1. splitting of chemisorbed Al(CH3)F2 into adsorbed Al(CH3)F and a fluorine adatom on Al-terminated RuAl(100): optB88-vdW//rev-vdW-DF2 (remark: the same calculation in rev-vdW-DF2 missed its lab check) activation barrier from the adsorbed reactant 1.03 eV, energy of the transition state relative to the gas-phase reactant -1.45 eV
2. cyclo[C(C)CCHCHCHCH]* → cyclo[C(C)CCCHCHCH]* + H* on Ru(10-15): optB88-vdW//rev-vdW-DF2 (remark: the same calculation in rev-vdW-DF2 missed its lab check) activation barrier from the adsorbed reactant 1.26 eV
3. reaction Rh(hfac)(CO)* → Rh(hfac)* + CO* on Rh(211), hfac: hexafluoroacetylacetonate: optB88-vdW//rev-vdW-DF2 (remark: the same calculation in rev-vdW-DF2 missed its lab check) activation barrier from the adsorbed reactant 0.12 eV
4. the reaction MoOF3* → MoOF2* + F* on Mo(110) precovered with 10.7 O per nm², 1.12 nm² cell: rev-vdW-DF2 (remark: this method missed its lab check on clean surfaces' barriers; the layer rearranges into a higher form than its reference, and a lower one may exist; the layer has a lower arrangement that the search missed) activation barrier from the adsorbed reactant 0.78 eV
5. reaction Ir(EtCp)(cod)* → Ir(cyclo[CCH2CH2CHCHCH2CH2CH])(EtCp)* + H* on Ir(111) precovered with 5.6 NH per nm², 1.61 nm² cell, cod: 1,5-cyclooctadiene: RPBE//rev-vdW-DF2 (remark: the layer has a lower arrangement that the search missed; the layer rearranges into a higher form than its reference, and a lower one may exist; the search may have missed a lower arrangement of the layer; the reactant is unbound in this method, so this means little) activation barrier from the adsorbed reactant 1.99 eV
6. surface reaction Al(acac)(CH3)(ads) → Al(CH3)(ads) + acac(ads) on RhAl(110) with Al/Rh termination, acac: acetylacetonate: r²SCAN+rVV10//rev-vdW-DF2 (remark: the same calculation in rev-vdW-DF2 missed its lab check) activation barrier from the adsorbed reactant 1.72 eV
7. SiHBr2_ads → SiBr2_ads + H_ads on silicon-terminated TiSi2(111) with the C54 structure: rev-vdW-DF2 (remark: this method missed its lab check) activation barrier from the adsorbed reactant 0.25 eV
8. CH3CH2CH2CH2* → CH3CH2CH2CH* + H* on Ni/Si-terminated NiSi(111): rev-vdW-DF2 (remark: this method missed its lab check; the barrier may be too low, as DFT didn't follow the whole path) activation barrier from the adsorbed reactant 1.37 eV